Simulation summary

* BaSr2Ti2SnO9 [P3m1]: PBEsol (remark: doubtful: it includes the strain energy of another functional's geometry) energy relative to the composition-weighted average of BaSr<sub>2</sub>Ti<sub>3</sub>O<sub>9</sub> and BaSr<sub>2</sub>Sn<sub>3</sub>O<sub>9</sub> in their P-3m1 forms -2.310 meV atom⁻¹